Simulation summary

When BH₃ adsorbed on the clean Cu(111) surface (undissociated, 1.14 molecules/nm²) is calculated with rev-vdW-DF2 (remark: the same calculation in r2SCAN+rVV10 missed its lab check), the adsorption energy referenced to half a gas-phase B₂H₆ molecule is -0.40 eV. We ran ωB97M-V//r2SCAN+rVV10 on BH3 adsorbed on α-cristobalite SiO2(101) with 2.4 OSiMe3 and 2.4 OH per nm² (coverage 0.61 per nm², intact) (remark: not checked against measurements; distant slab atoms move, so it may depend on the cell's size; one of several forms of this termination; at best metastable, as a reacted form is lower in r2SCAN+rVV10) and found that its adsorption energy referenced to half a gas-phase B₂H₆ molecule is 0.17 eV. We ran RPBE-D3//r2SCAN+rVV10 on AlCl₃ on Si(100)(2×1) with a single NH₂ and a single H on each dimer, the NH₂ groups aligned on one side of the row (undissociated, 0.85 molecules/nm²) (remark: not checked against measurements) and found that its adsorption energy referenced to half a gas-phase Al₂Cl₆ molecule is -1.36 eV. We ran rev-vdW-DF2//r2SCAN+rVV10 on AlMe3 adsorbed on 4H-SiC(0001), with one H on each top Si atom (undissociated, 1.02 molecules/nm²) (remark: not checked against measurements) and found that its adsorption energy with respect to half a free trimethylaluminum dimer is 0.08 eV. When AlMe2Cl adsorbed on hydroxylated bixbyite Y2O3(111), with 3.1 bridging OH per nm² (coverage 0.52 per nm², intact) is calculated with r2SCAN+rVV10 (remark: not checked against measurements), the E_ad with ½ E([AlMe2Cl]2) as the gas-phase reference is -2.66 eV. When AlCl3 adsorbed on GaN(0001), with H on three in four of the top Ga atoms (undissociated, 0.95 molecules/nm²) is calculated with RPBE-D3//r2SCAN+rVV10 (remark: not checked against measurements; partly dissociated, with a bond stretched by over 18%; the slab has an unscreened polarization field; a bond of the surface opens), the adsorption energy referenced to half a gas-phase Al₂Cl₆ molecule is -1.40 eV. When the TMA precursor adsorbed on bare Ta(110) (undissociated, 0.81 molecules/nm²) is calculated with r2SCAN+rVV10 (remark: this method missed its lab check; at best metastable, as a reacted form is lower in r2SCAN+rVV10), the adsorption energy with respect to half a free trimethylaluminum dimer is -1.58 eV. We ran r2SCAN+rVV10 on one H2 molecule on free-standing monolayer h-BN with a single N vacancy (the relaxed defect's two sides differ, and one is called the upper) (remark: r2SCAN+rVV10 missed its lab check on the few such cases measured; the molecule can also react with the sheet) and found that its adsorption energy (in its physisorption well on the upper side, negative if bound) is -0.056 eV. We ran RPBE on rescaled rev-vdW-DF2 geometries on atomic O on the Nb(110) surface (1.6 O atoms/nm², most stable site) (remark: the same calculation in rev-vdW-DF2 missed its lab check on pure metals) and found that its reaction energy for H₂O(g) → O(ads) + H₂(g) (negative if exothermic) is -2.14 eV. When F adsorbed on Pt(111) (F areal density 2.1 nm⁻², minimum-energy site) is calculated with RPBE on rescaled rev-vdW-DF2 geometries (remark: the same calculation in rev-vdW-DF2 missed its lab check on pure metals), the adsorption energy (F taken from gaseous HF minus ½ H2, negative if exothermic) is 0.89 eV. We ran ωB97M-V//r2SCAN+rVV10 on clean amorphous Al₂O₃ with adsorbed AlCl₃ (undissociated, 0.90 molecules/nm²) (remark: not checked against measurements; partly dissociated, with a bond stretched by over 18%; one small patch, and a learned potential made the glass; a bond of the surface opens) and found that its adsorption energy referenced to half a gas-phase Al₂Cl₆ molecule is -2.84 eV. We ran r2SCAN+rVV10 on rescaled rev-vdW-DF2 geometries on atomic F on the Al/Ir-terminated IrAl(110) surface (2.0 F atoms/nm², most stable site) (remark: the same calculation in rev-vdW-DF2 missed its lab check on pure metals; has an imaginary mode, so a lower structure may lie near) and found that its adsorption energy (F taken from gaseous HF minus ½ H2, negative if exothermic) is -0.77 eV.